Simulation summary

DFT-PBE run on monoclinic MgO2Zn [Cm, #8], [100] axis strained by +1.5%, remaining dimensions unchanged finished: mh* (harmonic average over directions) = 0.848 m₀, strain-induced change in total energy = 1.319 meV atom⁻¹, uniaxial normal stress (compression negative) = 2.573 GPa
DFT-PBEsol run on trigonal C4Si3Ti [P3m1, #156] finished: mh* (harmonic average over directions) = 0.606 m₀
DFT-PBE run on cubic KLaO6SrW [F-43m, #216] (remark: doubtful) finished: mh* (harmonic average over directions) = 2.096 m₀
DFT-r2SCAN run on orthorhombic AlIn3N6Y2 [Amm2, #38] (remark: doubtful) finished: mh* (harmonic average over directions) = 0.660 m₀
r2SCAN+D3(BJ) run on cubic potassium iodide [Fm-3m, #225], at 1.5 gigapascals finished: mh* (harmonic average over directions) = 0.928 m₀
DFT-r2SCAN run on rhombohedral AuS2Sb [R3m, #160] (remark: doubtful: the gap is so narrow that the bands may be inverted) finished: mh* (harmonic average over directions) = 0.276 m₀
DFT (LDA) run on monoclinic Ge3N8Si3 [Pm, #6], (001) in-plane biaxial strain of -0.75% finished: mh* (harmonic average over directions) = 1.176 m₀
DFT-PBE run on orthorhombic strontium hafnate [Cmcm, #63], under uniaxial strain of +0.5% in the [100] direction (remark: doubtful) finished: mh* (harmonic average over directions) = 1.826 m₀
DFT-r2SCAN run on rhombohedral strontium orthovanadate [R-3m, #166] (remark: doubtful) finished: mh* (harmonic average over directions) = 2.208 m₀
DFT-PBE run on phenacite-type germanium nitride, [0001] axis strained by +2%, remaining dimensions unchanged finished: mh* (harmonic average over directions) = 1.702 m₀, strain-induced change in total energy = 5.709 meV atom⁻¹, uniaxial normal stress (compression negative) = 7.273 GPa
DFT-r2SCAN run on cubic AlN4Sc3 [P-43m, #215], [110] axis strained by +1.5%, remaining dimensions unchanged finished: mh* (harmonic average over directions) = 1.990 m₀, strain-induced change in total energy = 2.111 meV atom⁻¹, uniaxial normal stress (compression negative) = 3.628 GPa
rev-vdW-DF2 run on cubic FH3Na4 [Pm-3m, #221], under uniaxial strain of +1% in the [110] direction (remark: doubtful) finished: mh* (harmonic average over directions) = 1.485 m₀
DFT-PBEsol run on Sn3N4 [I-43d], at 15 GPa finished: mh* (harmonic average over directions) = 0.780 m₀
rSCAN run on rhombohedral HfO6Pb2Ti [R3m, #160] finished: mh* (harmonic average over directions) = 0.616 m₀
DFT-r2SCAN run on cubic AgRbSe [F-43m, #216] finished: mh* (harmonic average over directions) = 0.451 m₀
DFT-PBE run on La4HfZr2O12 [R-3] finished: mh* (harmonic average over directions) = 1.116 m₀
DFT (LDA) run on monoclinic AlCu2InO4 [C2/m, #12], under uniaxial strain of -0.8% in the [010] direction (remark: doubtful) finished: mh* (harmonic average over directions) = 2.039 m₀
DFT-PBEsol run on trigonal Al3AsPSb [P3m1, #156] finished: mh* (harmonic average over directions) = 0.248 m₀, Hill-averaged shear modulus GH = 36.37 GPa, Young's modulus (Voigt–Reuss–Hill average) = 92.55 GPa, second-order elastic constant C11 = 122.2 GPa, second-order elastic constant C12 = 42.37 GPa
TASK run on SnPbSeTe [Pmn21], at 1.5 GPa finished: mh* (harmonic average over directions) = 0.229 m₀
GFN1-xTB (tight binding) run on rhombohedral C5Si4Sn [R3m, #160], biaxially strained by +2% in the (10-10) plane, cell otherwise fixed finished: mh* (harmonic average over directions) = 0.995 m₀, strain-induced change in total energy = 13.66 meV atom⁻¹, mean biaxial stress (tension positive) = 8.988 GPa
DFT-PBEsol run on monoclinic AgF2Li [Cm, #8], under uniaxial strain of -0.8% in the [100] direction (remark: doubtful: the differences between the cells may be largely numerical noise or rounding) finished: mh* (harmonic average over directions) = 3.443 m₀
GFN1-xTB (tight binding) run on 33R-SiC [R3m], -3% uniaxial strain along [1-100] finished: mh* (harmonic average over directions) = 1.025 m₀; vs experiment: unstrained SiC (α, hexagonal, P63mc): hole mass 1 m_e
r2SCAN+rVV10 run on half-Heusler NbFeBi [F-43m] finished: mh* (harmonic average over directions) = 0.949 m₀
DFT-PBEsol run on orthorhombic As3N5 [Imm2, #44], biaxially strained by +2.4% in the (100) plane, cell otherwise fixed finished: mh* (harmonic average over directions) = 1.407 m₀, strain-induced change in total energy = 5.217 meV atom⁻¹, mean biaxial stress (tension positive) = 3.101 GPa